Calculated properties

1. α-cristobalite SiO2(101) with 4.9 single silanols per nm², O atom (in C3H8O2V; bonded to V) of the adsorbed product of the step O-VO(OiPr)2* → O-VHO(OiPr)* + Me2C=O (earlier: VO(OiPr)3 binds at O-H and loses OiPr as iPrOH), coverage 0.61 per nm²: HSE06 ΔSCF on r2SCAN+rVV10 geometries (remark: its lab check passed, but had no case like this; the product may have lower forms) E_B(O 1s) (adsorbate-free surface E_vac = 0, calibrated to one experimental line) 537.00 eV, O 1s binding energy shift relative to the substrate peak -0.95 eV